{"compound": "amorphous indium gallium zinc oxide with an atomic ratio of In:Ga:Zn = 10:1:1", "system": "O atom (bonded to 3 In; 3.48 Å from the defect) at an O vacancy holding one H (charge -1; as H on metal; the missing O was bonded to 4 In; nearest metals In at 2.2 Å, In at 2.2 Å, In at 2.2 Å, In at 2.3 Å and In at 3.6 Å)", "method": "r2SCAN", "remark": "not checked against measurements; a learned potential made the glass; it may ionize in a larger cell; metals trap two of the electrons, and in HSE06 such forms are almost never as stable as charge +1; without the cell's charged background, about 0.2 eV higher per unit of positive charge; with the core hole its sign may differ", "O 1s BE shift (initial state only) vs. mean O BE of the defect-free film [eV]": -0.44, "O 1s BE shift (initial state only, same atom, defective minus pristine) [eV]": 0.00}